monoclinic MgZn2O3 in Cm (ε_biax = +0.8% in the (001) plane) was studied in LDA, where its strain energy equals 0.871 meV/atom and its ⟨σ∥⟩ (tension positive) equals 1.708 GPa.